HISS gives a (010)-oriented CoNi₂Te₂ surface in Ibam (thickness t = 15.5 Å) a theoretical band gap of 0.00 eV.
SG4 predicts that ordered Al₃Te₃.₅Se₀.₅ in Pm (remark: doubtful: it includes the strain energy of another functional's geometry) has an energy of formation of -0.34 eV per atom.